DFT results

Crystal, Symmetry, Theory, Average Bader charge of Ag [e], Average Bader charge of Bi [e], Average Bader charge of F [e]
monoclinic BiAg3F6, P21/c, r2SCAN, 0.78, 2.22, -0.76